DFT results

We ran r2SCAN molecular dynamics on the recoil ejection of SiF from the surface of α-cristobalite SiO2(101) with 4.9 F per nm² (kick 50° from the outward normal at a random open azimuth to the group SiF as a whole, which has 3 Si-O bonds to the surface and whose Si lies 1.45 Å below the highest atom, 1.63 nm² cell at 0 K, one trajectory after a recoil of 29.55 eV) and found that its backward pull on the SiF unit 7.44 fs into the trajectory is 8.58 eV/Å, its backward pull on the SiF unit 17.27 fs into the trajectory is 5.45 eV/Å, its backward pull on the SiF unit 28.75 fs into the trajectory is 1.72 eV/Å, its backward pull on the SiF unit 40.65 fs into the trajectory is 1.17 eV/Å, its backward pull on the SiF unit 55.91 fs into the trajectory is 1.43 eV/Å and its backward pull on the SiF unit 71.71 fs into the trajectory is 1.63 eV/Å.